Computed values

Calculations on the reaction Al(Me-amd)(CH3)* → Al(Me-amd)* + CH3* on Ru(10-11) (Me-amd: N,N'-dimethylacetamidinate) with rev-vdW-DF2 (remark: this method puts whole depositions too far uphill) yield a reaction energy with each species adsorbed separately of -0.34 eV. With rev-vdW-DF2//r2SCAN+rVV10, we obtain for the reaction O-H* + Hf(NMe2)4 → O-Hf(NMe2)3* + HNMe2 (Hf(NMe2)4 = tetrakis(dimethylamido)hafnium) at a full inhibitor layer of butanethiol (bound by BuSH → C4H9S* + H*; 0.7 per nm²) on SiO$_2$ (amorphous, dried, strained exposed Si, 1.4 free OH/nm²) (in-plane cell area 1.45 nm²) (remark: not checked against measurements; one patch of a glass that a learned potential made; the slab has a lower form) an adsorbed-product state energy with respect to the isolated reactants of -2.02 eV and a ΔE$_{rxn}$ (separated reactants → separated products) of -1.47 eV. Calculations on MoO$_2$Cl$_2$(ads) → MoO$_2$Cl(ads) + Cl(ads) on the Mo(111) surface with rev-vdW-DF2 (remark: this method puts whole depositions too far uphill) yield a reaction energy with each species adsorbed separately of -0.64 eV. With rev-vdW-DF2, we obtain for the reaction CHCHC* → CHC* + CH* on Ir(211) (remark: not checked against measurements) a reaction energy with each species adsorbed separately of -0.16 eV.